Computed values

formula; case; method; remark; isotropic ¹⁷⁷Hf hyperfine coupling a [MHz]; axial ¹⁷⁷Hf hyperfine coupling b (A∥ = a + 2b) [MHz]
monoclinic hafnia; interstitial hydrogen next to interstitial oxygen, charge 0, spin 1/2, about C1 symmetry, nucleus: Hf with 8 O at 2.09 to 2.38 Å, 2.19 Å from the atom with the most spin; r2SCAN on HSE06 geometries; "this charge is never the stable one; the isotropic part lacks core polarization"; -14.3; -0.59